DFT results

cerium copper silicide (CeCu2Si2), (100) surface slab, approximately 8 Å thick, with Y on the outermost Ce sites; PBEsol+SOC; E_vac − EF 4.27 eV
Sr2Mg4Sn3Bi intermetallic (P-4m2), neutral vacancy on the Mg sublattice (site 2 of 3), simulation box of 30 atoms; DFT (r2SCAN); average outward displacement of the defect's nearest neighbors -0.048 angstrom; maximum host-atom displacement 0.191 angstrom